Q: What does rev-vdW-DF2 give for the band of the antisymmetric deformation of CH3 bonded to Si (6 modes per cell) at the reacting site after the step Si-H* + SiMe3Cl → Si-SiMe3* + HCl on Si(100)-(2×1), with one H on each dimer atom (1.2 nm² cell) (remark: the product may have lower forms)?
A: The mean harmonic wavenumber weighted by IR intensity is 1400 cm⁻¹.